Computed values

formula  symmetry  case  method  shortest Mn–Te bond length, q = 0 [Å]  displacement of Mn from the lattice site in charge state 0 [Å]
α-GeTe  R3m  Mn on Ge's site  r2SCAN+rVV10  2.86  0.15